Simulation summary

When CH/CdI2 bilayer is calculated with r2SCAN+rVV10 with HSE06 band edges (remark: this method failed a lab check: barrier for holes), the valence band step from the top layer to the bottom layer is -1.30 eV.
When hexagonal CdS(10-10) with a hexagonal MoTe2(0001) overlayer is calculated with r2SCAN+rVV10, the work of separation per unit area is 0.282 J/m², the closest atomic contact across the interface is 3.35 Å and the interfacial dipole energy is -0.496 eV.
We ran a dielectric-dependent hybrid + SOC on BaZr0.75Ti0.25O3/KTa0.75Nb0.25O3 on PbSnO3(001) (remark: this method failed a lab check: barrier for electrons) and found that its conduction band step from the first layer to the second layer is -0.671 eV.
When orthorhombic Sn2S3(001) deposited on SiO2(110) [I-42d] is calculated with r2SCAN+rVV10 with HSE06 band edges, the valence band step from the substrate to the film is 4.43 eV and the conduction band step from the substrate to the film is -2.17 eV.
We ran r2SCAN+rVV10 on tetragonal Mo2B(001) with a fcc Pd(100) overlayer and found that its work of separation per unit area is 5.52 J/m², its closest atomic contact across the interface is 2.60 Å and its work function difference (film minus the substrate) is 0.199 eV.
We ran r2SCAN+rVV10 on tetragonal ZnGeAs2(101) with a hexagonal AuSn(10-10) overlayer (remark: this method failed a lab check: work of separation) and found that its work of separation per unit area is 1.06 J/m².
When tetragonal Ga2AsP(001) [zincblende (100)] with a cubic LuS(100) overlayer, fit 2 is calculated with r2SCAN+rVV10 (remark: this method failed a lab check: work of separation), the work of separation per unit area is 1.58 J/m².
When β-Mg2V2O7(001) with an α-Al(110) overlayer, fit 3 is calculated with r2SCAN+rVV10 (remark: this method failed a lab check: work of separation), the work of separation per unit area is 1.11 J/m².